1. ordered InSe0.5S0.5, two-dimensional crystal, 2L, θ = 180°, Se atop S: LDA (remark: doubtful) VBM depth below vacuum 6.32 eV
2. ordered In0.5Ga0.5S, two-dimensional crystal: HSE06 (remark: doubtful) VBM depth below vacuum 7.09 eV
3. tin(IV) sulfide (SnS2), two-dimensional crystal, 2L, parallel, top-layer S over bottom-layer Sn: HSE06+D3(BJ) VBM depth below vacuum 7.32 eV
4. molybdenum(IV) telluride (MoTe2), two-dimensional crystal: optB88-vdW VBM depth below vacuum 5.13 eV